aqueous-phase scission of the gallium–arsenic bond in Ga(OH)2(H2O)-AsH2 (a molecular model for GaAs) by H3PO4, 2 additional explicit waters, etchant concentration 1 mol/L, via initial coordination of the entering group to the metal
functional: ωB97M-V/SMD//B3LYP-D4
remark: this method missed its lab check; the change with temperature is unreliable; the metal has fewer neighbors than in many solids, so may react far more easily than its film; the metal may hold too few waters; ωB97M-V's barriers on metals are below measured ones
effective activation Gibbs energy at 80 °C (maximum rise above the lowest preceding minimum, reactants included): 70.0 kJ mol⁻¹
decadic logarithm of the Eyring–Polanyi rate per bond in s⁻¹ at 80 °C with etchant at 1 mol dm⁻³: 2.5
effective activation Gibbs energy at 160 °C (maximum rise above the lowest preceding minimum, reactants included): 70.2 kJ mol⁻¹
decadic logarithm of the Eyring–Polanyi rate per bond in s⁻¹ at 160 °C with etchant at 1 mol dm⁻³: 4.5

gas-phase reaction e + MgCl(OH) → Mg(OH) + Cl⁺ + 2e
functional: r²SCAN-D4//ωB97X-D3(BJ)
remark: not checked against measurements
thermochemical threshold Eth(0 K): 17.76 eV

amorphous 2:1:1 indium-gallium-zinc oxide, 11 O atoms (those within 4 Å of the defect) at interstitial H (charge -1; as H on metal; nearest metals Ga at 1.8 Å, In at 2.1 Å, Zn at 2.6 Å, Zn at 2.7 Å and In at 3.0 Å)
functional: r²SCAN
remark: not checked against measurements; a learned potential made the glass; usually not the lowest form at this charge; without the cell's charged background, about 0.2 eV higher per unit of positive charge
initial-state ⟨EB(defect) − EB(no defect)⟩ for the O 1s level of the same atoms: -0.12 eV

dissociative attachment process e + InCl3 → Cl⁻ + InCl2 in the gas phase
functional: CCSD(T)//ωB97X-D3(BJ)
remark: not checked against measurements
thermochemical threshold Eth(0 K): 0.15 eV

beta-Si3N4, nitrogen-site arsenic, charge -1, spin 1/2, on the N site with 3 Si at a mean 1.74 Å, about C1 symmetry, nucleus: N with 3 Si at 1.70 to 1.77 Å, 1.77 Å from the atom with the most spin
functional: DD-PBE0 on HSE06 geometries
remark: this charge is never the stable one
¹⁴N isotropic hyperfine coupling constant: 49.3 MHz
dipolar hyperfine coupling T of ¹⁴N (A∥ = A_iso + 2T): 1.76 MHz
quadrupolar coupling constant CQ for nitrogen-14: -2.36 MHz
N↑ − N↓ in the atom's Voronoi cell: 0.057 electrons

layered hexagonal (held flat) AlN with B on 4.17% of the cation sites, stress-free, one quasi-random Al46B2N48 cell
functional: PBEsol
remark: not checked against measurements
a-axis lattice parameter: 3.260 Å
unit-cell edge c: 4.199 Å

elementary step CH3N(C)CHC* → CH3NC* + CHC* on CoAl(110) with mixed Al/Co termination
functional: RPBE//rev-vdW-DF2
remark: not checked against measurements; the program warned about an electronic state
energy of reaction with all species adsorbed separately: 0.43 eV

Y/Ta co-substituted Pca2₁ HfO2 (Y on 3.12% of cation sites, Ta on 3.12% of cation sites), zero stress, single Hf30YTaO64 SQS, homogeneous polarization switching via Pbcm, O ions crossing the cation planes
functional: r²SCAN+rVV10
mean anion displacement between the two polarization states, relative to the cations: 0.690 Å
Z* of an anion averaged over its travel: -2.04 e

ZB InP, indium-site sodium, charge state -2, free-carrier scattering neglected, defect concentration 1 × 10²⁰ cm⁻³
functional: r²SCAN + T-matrix and Boltzmann transport
remark: this method missed its lab check on dopants that give free carriers; the defect's scattering is probably a little low
lattice thermal conductivity κL at 300 K for a boundary mean free path of 20 nm: 3.44 W/m-K
lattice thermal conductivity κL at 300 K for a boundary mean free path of 100 nm: 6.67 W/m-K
lattice thermal conductivity κL at 300 K for a boundary mean free path of 1000 nm: 11.3 W/m-K

the gas-phase reaction YH3 + NH3 → YH2(NH2) + H2
functional: PBE0-D3(BJ)
magnitude of the imaginary frequency at the transition state: 1076 cm^-1
N-H distance of the breaking bond at the TS: 1.388 Å
Y-H distance of the breaking bond at the TS: 2.167 Å
length of the incipient H-H bond at the saddle point: 1.014 Å
internuclear distance of the partially formed Y-N bond in the activated complex: 2.234 Å

non-crystalline Ga-Zn oxide of metal composition Ga:Zn = 1:5, Ga atom (with a share of the trapped electrons; neighbours O at 1.82, 1.88 and 1.89 Å; nearest metal Ga at 2.59 Å; 1.58 Å from the defect) at an O vacancy (charge 0; the missing O was bonded to 2 Ga and 1 Zn; nearest metals Ga at 1.4 Å, Ga at 1.6 Å, Zn at 1.7 Å, Zn at 3.3 Å and Zn at 3.4 Å)
functional: HSE06 ΔSCF on r²SCAN geometries
remark: not checked against measurements; a learned potential made the glass
Ga 2p XPS binding energy shift vs. the mean over Ga atoms in the defect-free film: 0.07 eV

gas-phase ion-pair formation e⁻ + SiMe(OH) → SiMe⁺ + OH⁻ + e⁻
functional: PBE0-D3(BJ)//ωB97X-D3(BJ)
remark: not checked against measurements
thermochemical threshold Eth(0 K): 10.57 eV

gas-phase reaction AlH2(NiPr2) → AlH2(NHiPr) + propene
functional: CCSD(T)//PBE0-D3(BJ)
remark: not checked against measurements
enthalpy change of the reaction at 298 K: 58.2 kJ mol⁻¹

gas-phase dissociative electron attachment e⁻ + ZnMe2(NMe3) → ZnMe(NMe3)⁻ (as loosely held pieces) + CH3
functional: ωB97M-V//ωB97X-D3(BJ)
remark: not checked against measurements
thermochemical threshold Eth(0 K): 2.62 eV

SiOCH, modeled as methylated amorphous SiO2 with 2.8 Si-CH3 and 1.4 OH per nm², (2,4-dimethylpentadienyl)(ethylcyclopentadienyl)ruthenium adsorbed on a full inhibitor layer of butylphosphonic acid (bound by BuPO3H2 + OH* → PC4H10O3* + H2O; 0.7 per nm²), simulation cell cross-section 1.45 nm²
functional: HSE06-D3(BJ)//r²SCAN+rVV10
remark: not checked against measurements; one patch of a glass that a learned potential made; the slab may have a lower form
adsorption energy for molecular (undissociated) adsorption, negative if favourable: -0.97 eV

ZrB2 [P6/mmm, No. 191], AlB2-type, (11-22)[-1-123] shear, other stress components relaxed
functional: r²SCAN
elastic strain energy per atom at a shear strain of 21%: 252.4 meV per atom
elastic strain energy per atom at a shear strain of 24.5%: 334.6 meV per atom
elastic strain energy per atom at a shear strain of 28%: 424.2 meV per atom
elastic strain energy per atom at a shear strain of 31.5%: 516.9 meV per atom
elastic strain energy per atom at a shear strain of 35%: 610.4 meV per atom
elastic strain energy per atom at a shear strain of 38.5%: 703.7 meV per atom

dissociative ionisation of gas-phase Si2Br6 by electron impact, giving SiBr3⁺, neutral SiBr3 and 2 outgoing electrons, parent molecule: hexabromodisilane
functional: r²SCAN-D4//ωB97X-D3(BJ)
remark: not checked against measurements
thermochemical threshold Eth(0 K): 10.54 eV

a-HfO2/a-InGa3Zn2O8 interface with a nearby oxygen vacancy, distance to interface 2 = 0.9 Å, in a-HfO2, nearest neighbors 2 × Hf, 1 × Zn
functional: r²SCAN
remark: one site in one model; not converged with the cell's size; a lower structure may be missing; the same calculation in HSE06 missed its lab check
U_eff = E(q+1) + E(q−1) − 2E(q) at q = +1: -0.75 eV

interstitial H near the interface of SiO2 with GaN of either polarity, in amorphous SiO2, 0.1 Å from interface 2 with N-face GaN(000-1), bonded to 1 N in charge state +1 and to 1 Si in charge state -1
functional: HSE06
remark: one site in one model; the H stays a proton, with its electrons on the stack's own atoms; this method missed its lab check
U_eff = E(q+1) + E(q−1) − 2E(q) at q = 0: -1.29 eV

V2B3 [Cmcm, No. 63], (111)-oriented single crystal, current in the (111) plane at 90° to [10-1], completely diffuse boundary scattering at the surfaces
functional: r²SCAN + a Boltzmann size-effect model
remark: not checked against measurements; its bulk resistivity comes from a calculation that missed its lab check
line resistivity at 295 K (5 nm CD, aspect ratio 1): 42.5 μΩ cm
line resistivity at 295 K (10 nm CD, aspect ratio 1): 29.4 μΩ cm
line resistivity at 295 K (20 nm CD, aspect ratio 1): 22.7 μΩ cm

gas-phase reaction Si(CH3)3(N(CH3)2) + SiH(OSiH3)3 → SiH(CH3)3 + Si(OSiH3)3(N(CH3)2), second reactant: a molecular model of a hydride; surface modeled: silica
functional: ωB97M-V//ωB97X-D3(BJ)
remark: not checked against measurements
ΔH of reaction at 298 K: -19.9 kJ mol⁻¹
ΔG_rxn (100 °C, 1 bar): -19.8 kJ mol⁻¹
ΔG_rxn (200 °C, 1 bar): -19.6 kJ mol⁻¹
ΔG_rxn (300 °C, 1 bar): -19.4 kJ mol⁻¹
ΔG_rxn (400 °C, 1 bar): -19.2 kJ mol⁻¹

anatase polymorph of TiO2 with 1 O-site vacancy and substitution of 2 Ti by Ga per 8 formula units, lowest in energy of the arrangements tried, relaxed to σij = 0, C2/m space group, indexed on the ideal anatase cell with a ≤ b
functional: PBEsol
remark: the same calculation in PBEsol on the r2SCAN+rVV10 structure missed its lab check; the anatase cell is probably only metastable
a-axis high-frequency permittivity ε∞: 5.75
electronic dielectric constant ε∞ along b: 5.08
cc component of the high-frequency dielectric tensor ε∞: 5.27

gas-phase reaction Al(CH3CH(CH3)O)(CH3)2 + B(OH)(OSiH3)2 → Al(OB(OSiH3)2)(CH3CH(CH3)O)(CH3) + CH4, second reactant: a molecular model of boron's hydroxyl; surface modeled: silica
functional: ωB97X-D3(BJ)
r(Al–C) of the reacting bond in the first reactant: 1.95 Å
Mayer bond order (MBO) of the reactive Al–C bond in the first reactant: 1.08
Hirshfeld charge q_Al in reactant 1: 0.61 e
H–O interatomic distance for the bond undergoing reaction in the second reactant: 0.96 Å
BO_Mayer(H–O) of the reacting bond in reactant 2: 0.91

one Xe atom on free-standing graphene with a six-atom hole (one ring) whose 6 rim atoms each carry one H, at the transition state for permeation
functional: r²SCAN+rVV10
sheet deformation energy: 2.03 eV
total magnetic moment μ_tot (spin contribution): 0.00 μ_B